With r2SCAN, we obtain for the (11-20) surface of Hg2Zn3S5 (space group R3m) (7.8 Å film) an ionization potential (IP) of 6.1 eV.
Calculations on Al at the Ni position in CoNiGeSi$_3$ (space group R3m) (1 in 4) with r2SCAN (remark: doubtful: it includes the strain energy of another functional's geometry) yield a ΔE$_{sub}$ of 3.0 eV.